Calculations on Sr$_6$GaN$_5$ in P6$_3$/mcm, #193 with HSE06 (remark: doubtful) yield a calculated widest gap near the Fermi level of 1.169 eV.
With PBE, we obtain for the HInO$_2$(100) surface in Pmn2$_1$, #31 (d$_{slab}$ = 13.3 Å) an electron affinity of 4.9 eV.
With PBE, we obtain for the (11-20) surface of PtTe in R-3m (4.0 Å film) a surface energy of 0.7 J/m2.
With HSE06@PBE, we obtain for the (11-20) surface of GeSi3 in R3m (9.7 Å film, hydrogen-capped) a calculated band gap of 1.7 eV.
With LDA, we obtain for a neutral Ge vacancy (site 5 of 9) in Ge9Si in Cm (30-atom cell) a largest spin moment on one atom of 0.000 μB.
With PBE, we obtain for the ZnSiN$_2$(11$\bar{2}$0) surface in R3m, #160 (d$_{slab}$ = 9.2 Å) a surface energy of 0.9 J/m2.
With PBEsol, we obtain for InBNAs in P3m1 a lattice constant a of 3.434 Å and a lattice constant c of 5.794 Å.
With r2SCAN, we obtain for the CuInO$_2$(11$\bar{2}$0) surface in R3m, #160 (d$_{slab}$ = 5.1 Å) a density of states within about 0.2 eV of the Fermi level of 0.372 states/eV per atom.